We ran rev-vdW-DF2 on Al/Ni-terminated NiAl(110) with adsorbed AlCl2I (remark: this method missed its lab check; a pose with a barely broken bond is lower; some starts fell apart, so it may be short-lived) and found that its adsorption energy E_ads (negative = bound) is -1.83 eV and its ΔEf [Al(s), HCl(g), HI(g), H2(g) reference] is -4.73 eV.
When an O atom (bonded to 1 Ga and 3 Zn; 2.93 Å from the defect) at interstitial H (charge -1; as a hydroxyl; nearest metals Zn at 2.4 Å, Ga at 2.5 Å, Zn at 2.5 Å, Zn at 2.5 Å and Ga at 3.0 Å) in amorphous Ga-Zn-O with Ga:Zn = 1:2 is calculated with r²SCAN (remark: not checked against measurements; a learned potential made the glass; metals trap two of the electrons, and in HSE06 such forms are almost never as stable as charge +1; without the cell's charged background, about 0.2 eV higher per unit of positive charge; with the core hole its sign may differ), the O 1s XPS binding energy shift (initial-state approximation) referenced to the mean of all O sites in the defect-free film is -0.45 eV and the initial-state O 1s core-level binding energy shift relative to the same atom in the defect-free structure is -0.01 eV.
When an O atom (bonded to 2 In and 1 Zn; 1.74 Å from the defect) at interstitial H (charge +1; as a hydroxyl; nearest metals Ga at 2.3 Å, Zn at 2.5 Å, Zn at 2.9 Å, In at 3.0 Å and In at 3.1 Å) in amorphous phase of In-Ga-Zn-O with 2:2:1 cation stoichiometry is calculated with r²SCAN (remark: such values missed their lab check; a learned potential made the glass), the nuclear quadrupole coupling constant C_Q of ¹⁷O is 2.93 MHz and the EFG tensor asymmetry is 0.18.
When the gas-phase dissociative ionization e⁻ + GeF4(NMe3) → GeF4⁺ + NMe3 + 2 e⁻ is calculated with ωB97M-V//ωB97X-D3(BJ) (remark: not checked against measurements), the thermodynamic threshold (T = 0 K) is 15.69 eV.